Simulation summary

crystal & symmetry & theory & unit cell dimension a [angstrom] & unit-cell parameter c [angstrom] \\
\hline
intermetallic MgScIrPt & P4mm & r²SCAN & 3.235 & 6.142 \\